Calculated properties

When a Ge atom (bonded to 3 Si at 2.34 to 2.38 Å and 1 Ge at 2.42 Å; 2.4 Å from the defect's centre; 4.8 Å into the Si0.75Ge0.25 from the interface) at a Si vacancy (charge -1; spin moment 1 μB; 3.4 Å into the Si0.75Ge0.25 from the interface) in a stack of SiO₂ on strained Si₀.₇₅Ge₀.₂₅(001) lattice-matched in plane to Si is calculated with PBEsol ΔSCF on HSE06 geometries (remark: atoms' shifts narrowly missed their lab check; one small model of the interface; the alloy is an ordered stand-in; atoms move off their sites; a bond of the stack has broken; the defect has rebonded away from its first site), the Ge 2p binding energy shift due to initial-state effects, relative to the line averaged over the Si₀.₇₅Ge₀.₂₅ interior before the defect is introduced is -0.42 eV and the Ge 2p CLS, final-state term (zero at the mean line inside defect-free Si₀.₇₅Ge₀.₂₅) is -0.01 eV.

When the gas-phase ligand exchange Ru(acac)2(CO)2 + SiH(CH3)3 → RuH(acac)(CO)2 + Si(CH3)3(OC(CH3)(CHC(CH3)(O))) (acac: acetylacetonate) is calculated with r2SCAN-D4//ωB97X-D3(BJ) (remark: not checked against measurements; part of the path wasn't followed, so the barrier may be higher), the ΔH‡(298 K) relative to separated reactants on the singlet surface is 71.4 kJ/mol.

When isolated Pt(ads) at step B (triangular microfacet) of Ru(0001) is calculated with transition-state theory on RPBE with PBEsol's prefactor (remark: the same calculation in r2SCAN+rVV10 missed its lab check on barriers), the hop frequency per pathway for crossing the descending step at 25 °C is 3.3e+06 s⁻¹, the hop frequency per pathway for crossing the descending step at 100 °C is 4.4e+07 s⁻¹, the hop frequency per pathway for crossing the descending step at 250 °C is 8.3e+08 s⁻¹ and the hop frequency per pathway for crossing the descending step at 400 °C is 4.2e+09 s⁻¹.

We ran binary-encounter-Bethe (BEB) theory on Hartree-Fock orbitals with an ωB97M-V threshold on gaseous La(NH2)(OiPr)2 (name: amidodiisopropoxolanthanum) (remark: not checked against measurements) and found that its total cross section for ionization by electron impact at 70 eV is 26.9 Å², its total cross section for ionization by electron impact at 100 eV is 26.5 Å², its total cross section for ionization by electron impact at 200 eV is 21.4 Å², its total cross section for ionization by electron impact at 500 eV is 12.7 Å² and its total cross section for ionization by electron impact at 1000 eV is 7.71 Å².

When an interstitial Br atom (Brᵢ) in TaC (tantalum monocarbide) (Fm3̄m) (Br takes a site of C and pushes that atom out, under 1 bar of Br2, if no compound forms) is calculated with r2SCAN+rVV10 on rescaled r2SCAN geometries (remark: not checked against measurements; the small cell strains the interstitial, raising its energy), the log10 of the equilibrium concentration of dissolved Br in atoms per host atom at 100 °C is -144.3, the log10 of the equilibrium concentration of dissolved Br in atoms per host atom at 400 °C is -81.9 and the log10 of the equilibrium concentration of dissolved Br in atoms per host atom at 800 °C is -52.9.

We ran rev-vdW-DF2 on the reaction cyclo[CCCH2CH2CCHCH2CH2]* + O* → cyclo[CCCH2CH2CCCH2CH2]* + OH* on Ir(100) and found that its d(C–H) at the transition state for the bond being cleaved is 1.27 angstrom, its length of the forming H-O bond in the transition state is 1.38 angstrom, its ν_imag of the transition state (magnitude, slab frozen) is 1110 cm-1, its net Bader charge of the adsorbate at the transition state is -1.07 e and its ZPE difference between transition state and initial state is -0.13 eV.

When the B-N pair (B(Ge)–N(Ge)) in diamond-cubic germanium (net spin 0 μB at charge 0 and 1 μB at charge -1) is calculated with DD-r2SCAN (remark: the pair isn't bound at some charges), the acceptor level (0/-) above E_v is 0.48 eV and the acceptor level (0/-) below E_c is 0.22 eV.

We ran PBEsol on HSE06 geometries on the C-S pair (C(B)–S(N)) in BN (boron nitride) (F4̄3m) (charge +1, spin 1/2, about C3v symmetry, nucleus: N with 1 C at 1.46 Å and 3 B at 1.56 to 1.61 Å, 1.46 Å from the atom with the most spin, mean of 3 alike) and found that its a_iso(¹⁴N) is 8.75 MHz, its ¹⁴N dipolar HFCC A_dip (A∥ = A_iso + 2A_dip) is 0.49 MHz, its quadrupolar coupling constant C_Q for nitrogen-14 is 2.51 MHz and its net spin within the atom's Voronoi cell is 0.011 electrons.

When interstitial F in an amorphous HfO₂/amorphous SiO₂ stack between TiN(001) electrodes with 1.7 extra O per nm² (2.6 Å inside the electrode from interface 1 (with the amorphous HfO2), 8.6×10¹³ per cm²) is calculated with DFT (PBEsol) (remark: one site in one model), the Bader charge of the F atom is -0.81 e.

We ran LAK on r2SCAN geometries on an O atom (bonded to 3 In and 1 Zn at 2.01 to 2.30 Å) in a-In-Zn-O (cation ratio In:Zn = 2:1) (defect-free, quenched sample 4) (remark: such values missed their lab check; a learned potential made the glass) and found that its ¹⁷O quadrupole coupling constant (C_Q) is 2.99 MHz.

When diffusion of the interstitial N along the coincidence interface of tetragonal MoSi2(110) with N-terminated wurtzite AlN(000-1) (matched at 4:9 surface cells, rotated by 0.1°, AlN strained by -2.8% and -3.1%) is calculated with DFT (PBEsol) (remark: the same calculation in r2SCAN missed its lab check; an idealized interface), the diffusion barrier along [1̄11] is 1.24 eV, the migration barrier in the plane, perpendicular to [1̄11] is 1.24 eV, the lowest-direction migration energy relative to bulk is 0.30 eV and the migration barrier in the easiest direction minus the bulk's, plus the segregation energy is -3.20 eV.

When an O atom (bonded to 3 In; 3.76 Å from the defect) at an O vacancy with one H 2.6 Å away (charge -1; as H on metal; the missing O was bonded to 3 In and 1 Zn; the metals nearest to the vacant site are Ga at 1.7 Å, In at 1.7 Å, In at 2.5 Å, In at 2.9 Å and Zn at 3.2 Å) in a-InGaZnO (In:Ga:Zn = 4:1:1) is calculated with HSE06 on r2SCAN geometries (remark: such values missed their lab check; a learned potential made the glass; metals trap two of the electrons, and in HSE06 such forms are almost never as stable as charge +1), the ¹⁷O quadrupole coupling constant (C_Q) is 6.15 MHz.